DFT results

r2SCAN gives MnAlAs2 in P3m1 a ΔE_f of -0.33 eV atom⁻¹.